Simulation summary

Formula & Symmetry & System & Theory & Remark & Result \\
\hline
α-CoSn$_3$ & - & isolated Mn solute atom & r²SCAN & it replaces Co & ΔH$_{sol}$ at saturation 0.51 eV; volume change 8.8 Å³ per solute atom; μ$_{solute}$ 3.5 Bohr magnetons \\
ThCr2Si2-type BaRu$_2$As$_2$ & I4/mmm, #139 & isolated Au solute atom & r²SCAN & it replaces Ru & ΔH$_{sol}$ at saturation 0.93 eV; volume change 2.5 Å³ per solute atom \\
Heusler MgNi$_2$Sn & - & isolated Pd solute atom & r²SCAN & it replaces Ni & ΔH$_{sol}$ at saturation 0.27 eV; volume change 5.5 Å³ per solute atom \\
D022 TiAl$_3$ & - & isolated As solute atom & r²SCAN & it replaces Al & ΔH$_{sol}$ at saturation 0.64 eV; volume change -0.8 Å³ per solute atom \\
Cr$_3$PdN & P$\bar{4}$m2, #115 & isolated Mg solute atom & r²SCAN & it replaces Cr & ΔH$_{sol}$ at saturation 0.87 eV; volume change 2.9 Å³ per solute atom \\
AlB2-type TaB$_2$ & P6/mmm, #191 & isolated Cu solute atom & r²SCAN & it replaces B & ΔH$_{sol}$ at saturation 0.50 eV; volume change 7.6 Å³ per solute atom; E$_{bind}$ of the solute with its most strongly bound neighboring vacancy -0.24 eV \\
β-Mn-type Mo$_3$Al$_2$C & - & isolated Si solute atom & r²SCAN & it replaces Al & ΔH$_{sol}$ at saturation 0.57 eV; volume change -1.9 Å³ per solute atom \\
Y2C electride & R-3m & dilute Mg solute on Y's site & r²SCAN+rVV10 & - & ΔH$_{sol}$ at saturation 0.70 eV; volume change -5.2 Å³ per solute atom \\
WFeB & Pnma, #62 & isolated Cr solute atom & r²SCAN & it replaces Fe & ΔH$_{sol}$ at saturation 0.14 eV; volume change 1.2 Å³ per solute atom; μ$_{solute}$ 0.9 Bohr magnetons \\
Hf$_2$Ga$_3$ & Fdd2, #43 & isolated Mn solute atom & r²SCAN & it replaces Ga & ΔH$_{sol}$ at saturation 0.27 eV; volume change 0.3 Å³ per solute atom; μ$_{solute}$ 3.3 Bohr magnetons \\
CaPdIn & Pnma, #62 & isolated Y solute atom & r²SCAN & it replaces Ca & ΔH$_{sol}$ at saturation 0.09 eV; volume change -2.5 Å³ per solute atom \\
tetragonal Fe2B & I4/mcm & dilute C solute on B's site & r²SCAN & - & ΔH$_{sol}$ at saturation 1.16 eV; volume change -1.2 Å³ per solute atom; μ$_{solute}$ -0.2 Bohr magnetons \\
YbAuIn & P-62m & dilute Ge solute & r²SCAN & it replaces Au & ΔH$_{sol}$ at saturation -0.04 eV; volume change -1.1 Å³ per solute atom \\
Zr$_5$Sb$_3$S & P6$_3$/mcm, #193 & isolated Hf solute atom & r²SCAN & it replaces Zr & ΔH$_{sol}$ at saturation 0.07 eV; volume change -1.3 Å³ per solute atom \\
cubic V$_3$Si & - & isolated As solute atom & r²SCAN & it replaces Si & ΔH$_{sol}$ at saturation 0.02 eV; volume change 1.1 Å³ per solute atom \\
Y$_2$RhSi$_2$ & C2/m, #12 & isolated Ga solute atom & r²SCAN & it replaces Si & ΔH$_{sol}$ at saturation 0.14 eV; volume change 3.3 Å³ per solute atom \\
full-Heusler Co$_2$FeAl & - & isolated Ga solute atom & r²SCAN & it replaces Al & ΔH$_{sol}$ at saturation 0.00 eV; volume change 0.3 Å³ per solute atom \\
ε-CoSi & - & isolated Zn solute atom & r²SCAN & it replaces Si & ΔH$_{sol}$ at saturation 0.40 eV; volume change 3.4 Å³ per solute atom \\
V$_{12}$Al$_3$C$_8$ & P6$_3$/mcm, #193 & isolated Si solute atom & r²SCAN & it replaces Al & ΔH$_{sol}$ at saturation 0.19 eV; volume change -2.8 Å³ per solute atom \\
La$_2$BiO$_2$ & I4/mmm, #139 & isolated Al solute atom & r²SCAN & it replaces La & ΔH$_{sol}$ at saturation 1.01 eV; volume change -14.9 Å³ per solute atom \\
Cu2GeTe3 & Imm2 & dilute Sb solute & r²SCAN+rVV10 & it replaces Te & ΔH$_{sol}$ at saturation 0.24 eV; volume change -3.4 Å³ per solute atom \\
Li15Pd4 & I-43d & dilute Mn solute & r²SCAN & it replaces Li & ΔH$_{sol}$ at saturation 0.18 eV; volume change -1.1 Å³ per solute atom; μ$_{solute}$ 4.2 Bohr magnetons \\
Rh$_4$Si$_5$ & P2$_1$/m, #11 & isolated Y solute atom & r²SCAN & it replaces Rh & ΔH$_{sol}$ at saturation 2.75 eV; volume change 13.7 Å³ per solute atom \\
W$_2$C & P$\bar{3}$1m, #162 & dilute O at the C position (O$_\text{C}$) & r²SCAN & - & ΔH$_{sol}$ at saturation 2.49 eV; volume change 1.5 Å³ per solute atom \\
Mo2N & I41/amd & dilute Y solute on Mo's site & r²SCAN & - & ΔH$_{sol}$ at saturation 2.03 eV; volume change 8.5 Å³ per solute atom \\
Ni3Sn4 & C2/m & dilute Y solute & r²SCAN & it replaces Sn & ΔH$_{sol}$ at saturation 0.94 eV; volume change 6.2 Å³ per solute atom \\
YNi$_2$Al$_3$ & P6/mmm, #191 & isolated Fe solute atom & r²SCAN & it replaces Al & ΔH$_{sol}$ at saturation 0.28 eV; volume change -1.8 Å³ per solute atom; μ$_{solute}$ 2.9 Bohr magnetons \\
MnFeGe & P$\bar{3}$m1, #164 & isolated P solute atom & r²SCAN & it replaces Ge & ΔH$_{sol}$ at saturation 0.71 eV; volume change -3.6 Å³ per solute atom \\
B31 NiSi & - & isolated Al solute atom & r²SCAN & it replaces Si & ΔH$_{sol}$ at saturation 0.26 eV; volume change 1.4 Å³ per solute atom \\
D03 Fe$_3$Co & - & isolated Pt solute atom & r²SCAN & it replaces Co & ΔH$_{sol}$ at saturation 0.03 eV; volume change 6.6 Å³ per solute atom; μ$_{solute}$ 0.6 Bohr magnetons \\
tetragonal Mo$_5$Si$_3$ & - & isolated Al solute atom & r²SCAN & it replaces Si & ΔH$_{sol}$ at saturation 0.24 eV; volume change 2.4 Å³ per solute atom \\
B2 PdIn & - & isolated Al solute atom & r²SCAN & it replaces In & ΔH$_{sol}$ at saturation 0.22 eV; volume change -5.2 Å³ per solute atom \\